We ran r2SCAN on Ni5B16 in Pmma and found that its Re ε_r at 633 nm wavelength is 1.6 and its absorptive part ε_2 of the complex permittivity for 633 nm light is 15.
We ran r2SCAN on LaPdGa3 in Cmcm and found that its Re ε_r at 633 nm wavelength is -1.3 and its absorptive part ε_2 of the complex permittivity for 633 nm light is 18.